| formula | case | method | remark | binding energy at the deepest site in the host (free gas as zero, negative if bound, median across 5 cells) [eV] |
|---|---|---|---|---|
| glassy Al3O3N | one Ne atom | PBE0-D3(BJ) on r2SCAN+rVV10 geometries | not checked against measurements; a learned potential made the glass | 0.77 |
| glassy GeSe2 | one Xe atom | rev-vdW-DF2 on r2SCAN+rVV10 geometries | not checked against measurements; a learned potential made the glass; in some cells counted from a lower form of the glass | -0.19 |
| borosilicate glass with an atomic ratio B:Si = 4:15 (modeled as Si30B8O72) | one H2O molecule | PBE0-D3(BJ) on r2SCAN+rVV10 geometries | not checked against measurements; the glass is a bond-switching model | -0.50 |